First-principles data

clean (100) surface of germanium with p(2×2) ordering of buckled dimers, surface Ge atom (bonded to 3 Ge, and to Ru of the adsorbate; 0.3 Å below the adsorbate-free surface's top heavy atom) beside intact adsorbed RuCp2, θ = 0.78 nm⁻²
functional: r2SCAN on r2SCAN+rVV10 geometries
remark: partly dissociated, with a bond stretched by over 18%
Bader charge of Ge (ground state): 0.11 e
Bader charge of Ge (with the core hole, counting its charge): -0.24 e

hexagonal germanium dioxide, F–vacancy defect pair (F_O–v_Ge), charge -1, atom: Ge with 1 F at 1.72 Å and 3 O at 1.74 to 1.75 Å, 1.7 Å from the defect
functional: DFT (r2SCAN)
Bader charge of Ge (ground state): 2.56 e
change in the Bader charge of Ge (from the perfect crystal): 0.04 e

Si0.5Ge0.5(100)-p(2×2) (clean, asymmetric-dimer model), surface Ge atom (bonded to 2 Si and Ge, and to Cl of the adsorbate; 0.5 Å below the adsorbate-free surface's top heavy atom) beside reacted ClF3 (split into Cl (on Ge) and 3 × F (on Si)), θ = 0.82 nm⁻²
functional: r2SCAN on r2SCAN+rVV10 geometries
remark: one random arrangement of the alloy; other products may be lower
Bader charge of Ge (ground state): 0.29 e
Bader charge of Ge (with the core hole, counting its charge): -0.15 e